First-principles data

formula & space group & method & density of states N(E) averaged over approximately E$_F$ ± 0.4 eV [states/eV per atom] \\
\hline
ordered Ta$_{0.5}$Nb$_{0.5}$C & P-3m1 & r2SCAN & 0.326 \\